First-principles data

When p-chloranil (C6Cl4O2) (-0.75% equibiaxial strain in (001)) is calculated with rVV10, the hole mass (harmonic mean over directions) is 2.115 m_e, the energy relative to the unstrained cell is 0.102 meV/atom and the mean in-plane stress, positive in tension is -0.135 GPa.
We ran PBEsol on Mg5SSeTe3 [No. 160] (-1.2% axial strain in the [1-100] direction) and found that its hole mass (harmonic mean over directions) is 0.492 m_e, its energy relative to the unstrained cell is 0.516 meV/atom and its uniaxial stress, positive in tension is -0.449 GPa.
We ran rVV10 on C6H3F3 [No. 15] (at a pressure of 6 GPa) (remark: doubtful) and found that its hole mass (harmonic mean over directions) is 3.614 m_e.
When TiHf2S3Se3 [No. 146] is calculated with r²SCAN+rVV10, the hole mass (harmonic mean over directions) is 0.269 m_e.
When Al2SSe2 [No. 9] (-1% axial strain in the [001] direction) is calculated with GLLB-SC, the hole mass (harmonic mean over directions) is 0.917 m_e.
We ran r²SCAN on alpha-AgSbS2 [No. 15] (+2.4% equibiaxial strain in (100)) and found that its hole mass (harmonic mean over directions) is 1.056 m_e, its energy relative to the unstrained cell is 2.680 meV/atom and its mean in-plane stress, positive in tension is 0.751 GPa.
We ran PBEsol on SrSbVO5 [No. 2] (-1% equibiaxial strain in (100)) and found that its hole mass (harmonic mean over directions) is 1.626 m_e, its energy relative to the unstrained cell is 0.990 meV/atom and its mean in-plane stress, positive in tension is -0.807 GPa.
We ran r²SCAN+rVV10 on In2O3 [No. 36] (+3% equibiaxial strain in (001)) (remark: doubtful) and found that its hole mass (harmonic mean over directions) is 2.158 m_e.